Computed values

Calculations on an O atom (bonded to 2 In and 2 Zn; 3.78 Å from the defect) at interstitial H (charge +1; as a hydroxyl; nearest metals Zn at 2.4 Å, Zn at 2.4 Å, Zn at 2.5 Å, Zn at 2.7 Å and In at 2.7 Å) in amorphous In-Ga-Zn oxide (In:Ga:Zn = 1:1:4) with LAK on r²SCAN geometries (remark: such values missed their lab check; a learned potential made the glass) yield a quadrupole coupling C_Q of ¹⁷O of -2.71 MHz. Calculations on a lone Ta ad-atom on Mg(0001) with transition-state theory on r²SCAN+rVV10 (remark: this method missed its lab check on barriers; a lower route may have been missed; the prefactor is assumed, and may be tenfold off) yield a rate per path of exchange with a surface atom (25 °C) of 150 s⁻¹, a rate per path of exchange with a surface atom (100 °C) of 15000 s⁻¹, a rate per path of exchange with a surface atom (250 °C) of 2.8e+06 s⁻¹ and a rate per path of exchange with a surface atom (400 °C) of 5.2e+07 s⁻¹. Calculations on H transfer to the surface (SiH<sub>3</sub>N(CH<sub>3</sub>)<sub>2</sub>* → SiH<sub>2</sub>N(CH<sub>3</sub>)<sub>2</sub>* + H*) on the Si-terminated (112) slab of tetragonal WSi<sub>2</sub> with a preadsorbed Br layer of 6.4 atoms nm⁻² (1.24 nm² cell) with harmonic transition-state theory on rev-vdW-DF2 (remark: this method missed its lab check on clean surfaces' barriers; the layer has a lower arrangement that the search missed; the surface itself rearranges; the layer rearranges into a higher form than its reference, and a lower one may exist; DFT didn't follow the whole path; may be too fast, as any rise to the separated fragments isn't counted) yield a log10 of the reaction probability per collision from the gas (300 °C, if the layer doesn't block it) of -12.0. With r²SCAN+rVV10, we obtain for Mg-doped polar orthorhombic Hf<sub>0.5</sub>Zr<sub>0.5</sub>O<sub>2</sub> (Pca2₁) with Mg on 6.25% of cation sites and charge-compensating vacancies on 3.12% of O sites ((001) film at 0% biaxial strain, one quasi-random Hf15Zr15Mg2O62 cell, uniform polarization reversal with the polar and spacer layers swapping roles) (remark: not checked against measurements) a switching barrier of 52.1 meV per formula unit, an energy of the reversed state relative to the start, with the dopants left in place of 39.9 meV per formula unit and a spontaneous polarization (half the charge switched along c) of 45.0 μC/cm². Calculations on the reaction N-H* + TiCl4 → N-TiCl3* + HCl (first ligand exchange) on NH<sub>2</sub>/H-terminated GaN(10-10) (one NH<sub>2</sub> per surface Ga, one H per surface N) (0.99 nm² cell) with HSE06-D3(BJ)//r²SCAN+rVV10 (remark: r2SCAN+rVV10 missed its lab check on barriers; a higher saddle may lie on the way) yield an activation barrier (largest rise from a minimum to a saddle) of 0.94 eV, a transition-state energy (relative to the separated reactants) of -1.20 eV, a reverse barrier (from an intermediate) of 0.75 eV and an overall barrier (largest rise from any state to a later one, desorption included) of 1.14 eV. With r²SCAN+rVV10, we obtain for the band of the O-H stretch of weakly hydrogen-bonded OH bonded to Si (the higher in wavenumber of 2 such; 2 modes per cell) at the reacting site before the step O-SiMe3* + Si2Cl6 → O-Si(SiCl3)Cl2* + SiMe3Cl (earlier: SiMe3(NMe2) binds at O-H and loses NMe2 as HNMe2; SiCl3 = trichlorosilyl) on α-cristobalite SiO<sub>2</sub>(101) with a single-silanol density of 4.9 nm⁻² (1.6 nm² cell) (remark: not checked against measurements) an infrared intensity (per cell, field normal to the surface) of 1.6 km/mol. Calculations on a shorted capacitor of wurtzite Al0.67Sc0.33N (0001) between Pt(111) electrodes (8 cation planes thick, ordered alloy with zigzag chains of the rarer cation, fcc Pt strained to fit the film, abrupt single-domain model, with 1 N removed and 1 O added for each outermost cation at its top interface, polarized toward the top interface) with r²SCAN+rVV10 (remark: not checked against measurements; a band edge is near the Fermi level in r2SCAN+rVV10, so carriers may spill into the film) yield an out-of-plane electric field in the film (negative if it opposes the polarization) of -9.6 MV/cm. With optB88-vdW//rev-vdW-DF2, we obtain for NO(ads) on Ti<sub>5</sub>Si<sub>3</sub>(0001) with Si/Ti termination (remark: the same calculation in rev-vdW-DF2 missed its lab check on binding energies; the program warned about an electronic state) a harmonic free energy of adsorption at 10 Pa (200 °C) of -3.43 eV, a harmonic free energy of adsorption at 10 Pa (300 °C) of -3.18 eV and a harmonic free energy of adsorption at 10 Pa (400 °C) of -2.92 eV.